Calculated properties

argutite (germanium dioxide), Zn-for-Ge substitution (Zn_Ge), charge -1, spin 1/2, about D2h symmetry, nucleus: Ge with 6 O at 1.84 to 1.93 Å, 2.87 Å from the atom with the most spin, mean of 2 alike | HSE (remark: the isotropic part lacks core polarization) | principal ⁷³Ge hyperfine value (smallest in size) 12.4 MHz | principal ⁷³Ge hyperfine value (middle in size) 12.7 MHz | principal ⁷³Ge hyperfine value (largest in size) 12.8 MHz
surface reaction Al(CH₃)₂Cl₂* + NiCl* ⟶ Al(CH₃)Cl₂* + Ni(CH₃)Cl* on the Al-terminated NiAl(100) slab | harmonic transition-state theory on RPBE//rev-vdW-DF2 (remark: the saddle is only one stage's, and another may be higher; DFT didn't follow the whole path) | log10 of the forward rate constant in s⁻¹ (200 °C, per site at unit coverages) 6.1 | log10 of the forward rate constant in s⁻¹ (300 °C, per site at unit coverages) 7.1 | log10 of the forward rate constant in s⁻¹ (400 °C, per site at unit coverages) 7.9 | log10 of the backward rate constant in s⁻¹ (300 °C, per site at unit coverages) 3.0
cubic scandium oxide, N-for-O substitution (N_O), net spin 2 μB at charge +3 and 1 μB at charge +2 | HSE (remark: one charge is never the lowest (negative U); such values missed their lab check) | relaxation energy (charge +3, from the geometry of charge +2) 1.31 eV | Huang Rhys factor (charge +3, from the geometry of charge +2) 23 | effective phonon energy (charge +3, along the +3/+2 configuration coordinate) 52 meV | relaxation energy (charge +2, from the geometry of charge +3) 1.36 eV | Huang Rhys factor (charge +2, from the geometry of charge +3) 24 | effective phonon energy (charge +2, along the +3/+2 configuration coordinate) 51 meV
bare monoclinic HfO2(-111), ordered monolayer of the carboxylic acid C7HF5O2 (R-COOH → RCOO* + H*, R = pentafluorophenyl, H* on a surface anion) | BEEF-vdW on rev-vdW-DF2 geometries (remark: this kind of calculation missed its lab check) | packing density with the lowest energy per molecule (out of 2.29 and 3.44) 2.29 molecules/nm²